DFT results

We ran r2SCAN + SOC on n-type conduction in Sn2InBi3Se8 (C2/m, no. 12) (remark: The undoped crystal's own electrons and holes change the coefficient by 10 μV/K or more up to 10¹⁹ per cm³ at 300 K, up to 10¹⁹ at 600 K and up to 10²⁰ at 900 K, and the second set's often at heavier doping and lower temperature too. Those values hang on the gap, and on giving electrons and holes the same relaxation time. r2SCAN usually makes a gap too narrow. HSE06 gives these bands a gap of 0.08 eV) and found that its S at carrier concentration 1e+18 cm⁻³ and T = 600 K is -57 μV/K.

When AuZn2 (Pnma) is calculated with r²SCAN, the principal EFG component Vzz at the Au site is 8.24 ×10²¹ V/m², the electric field gradient asymmetry η at the gold nucleus is 0.16, the unsigned quadrupole coupling constant (QCC) of Au is 109 MHz and the highest Au NQR frequency is 54.7 MHz.

When 197Au Mössbauer spectroscopy of Au2Ti8C3N3 (P-3m1, no. 164) is calculated with r²SCAN, the Au quadrupole splitting is -3.61 mm/s, the principal EFG component Vzz at the Au site is -34.1 ×10²¹ V/m² and the electric field gradient asymmetry η at the gold nucleus is 0.00.

When In2IrSc3 (Cmmm, no. 65) is calculated with r²SCAN, the principal EFG component Vzz at the Ir site is -7.34 ×10²¹ V/m², the electric field gradient asymmetry η at the iridium nucleus is 0.05, the unsigned quadrupole coupling constant (QCC) of Ir is 145 MHz and the highest Ir NQR frequency is 72.4 MHz.

We ran r²SCAN on IrSc6Sb2 (P-62m, no. 189) and found that its principal EFG component Vzz at the Ir site is 21.1 ×10²¹ V/m², its electric field gradient asymmetry η at the iridium nucleus is 0.00, its unsigned quadrupole coupling constant (QCC) of Ir is 416 MHz, its highest Ir NQR frequency is 208 MHz and its principal EFG component Vzz at the Sb site is -0.35 ×10²¹ V/m².

When Pa3Tl2KS8 (R3m, no. 160) is calculated with HSE06, the computed Eg (direct) is 0.30 eV.

When Au4Cr (I4/m, no. 87) is calculated with r2SCAN + SOC, the MCA constant is -0.45 MJ/m³ and the MCA energy is -0.24 meV per magnetic atom.

We ran r2SCAN + SOC on FeMoWB2 (Imm2, no. 44) and found that its MCA constant is 2.62 MJ/m³ and its MCA energy is 0.84 meV per magnetic atom.

When a niobium atom occupying a titanium lattice site in Sn9TiO20 (C2/m, no. 12) is calculated with r2SCAN with HSE06 band edges (remark: further charges may be stable; Its formation energy is below zero at every Fermi level, so either the crystal takes up this defect in bulk, or a competing phase that would limit it isn't listed), the ΔEb (classical, nonradiative hole capture, q = 0) is 1.48 eV.

When AlNi14As (P4/mmm, no. 123) is calculated with r2SCAN + SOC, the MCA constant is 0.034 MJ/m³ and the MCA energy is 0.0031 meV per magnetic atom.

We ran r2SCAN+rVV10 on IrBaSb2 (Cmcm, no. 63) and found that its unsigned quadrupole coupling constant (QCC) of Ir is 129 MHz and its highest Ir NQR frequency is 68.4 MHz.

When a nitrogen atom occupying a carbon lattice site in AlScCO (P63mc, no. 186) (growth conditions most conducive to defect formation) is calculated with r2SCAN with HSE06 band edges (remark: further charges may be stable), the defect formation energy at the valence band maximum (q = +1) is -0.97 eV.

When NiNaK2F6 (I4/mmm, no. 139) is calculated with r2SCAN+U, the computed Eg (direct) is 1.21 eV.

When Nb6ScCl18 (R-3, no. 148) is calculated with r2SCAN+rVV10, the magnetic moment is 0.00 Bohr magnetons per atom.

We ran r²SCAN on IrLa4Ge (P21/m, no. 11) and found that its principal EFG component Vzz at the Ir site is -24.7 ×10²¹ V/m², its electric field gradient asymmetry η at the iridium nucleus is 0.83, its unsigned quadrupole coupling constant (QCC) of Ir is 487 MHz and its highest Ir NQR frequency is 270 MHz.

We ran r²SCAN on amorphous SiO2 with a NbW overlayer (remark: a learned potential made the glass) and found that its unrelaxed interfacial separation energy per unit area is 2.072 J/m^2.

When a niobium atom occupying a tin lattice site in SnCdF6 (R-3, no. 148) is calculated with r2SCAN with HSE06 band edges (remark: further charges may be stable), the ΔEb (classical, nonradiative hole capture, q = 0) is 3.44 eV.

We ran r2SCAN with HSE06 band edges on an iridium atom occupying a titanium lattice site in rutile titanium dioxide (P42/mnm, no. 136) (remark: further charges may be stable) and found that its (+3/+2) thermodynamic transition level above the valence band edge is 0.68 eV, its (+1/0) thermodynamic transition level above the valence band edge is 1.61 eV and its (+1/0) thermodynamic transition level below the conduction band edge is 1.77 eV.

When RuKCl4 (P-1, no. 2) is calculated with r2SCAN+rVV10, the electron effective mass at 11° from [110] is 3.7 mₑ and the electron effective mass at 4° from [1−10] is 15 mₑ.

When K3SrAc2O6 (C2/m) is calculated with HSE06, the computed Eg is 0.18 eV.

We ran r2SCAN + SOC on ZnFeLa2N (P4/mmm, no. 123) and found that its m_orb(Fe) for M ∥ a is 0.036 μB.

We ran r²SCAN on 197Au Mössbauer spectroscopy of Ga5Au2Ca (C2/m, no. 12) and found that its Au quadrupole splitting is 1.27 mm/s, its principal EFG component Vzz at the Au site is 11.7 ×10²¹ V/m² and its electric field gradient asymmetry η at the gold nucleus is 0.37.

When 197Au Mössbauer spectroscopy of Ga3AuPd4Sr2 (P-4m2, no. 115) is calculated with r²SCAN, the Au quadrupole splitting is 0.65 mm/s, the principal EFG component Vzz at the Au site is 6.17 ×10²¹ V/m² and the electric field gradient asymmetry η at the gold nucleus is 0.00.

When PdH in contact with Si(110) is calculated with r2SCAN with HSE06 band edges (remark: this method failed its lab check), the n-type Schottky barrier is 0.72 eV and the p-type Schottky barrier is 0.40 eV.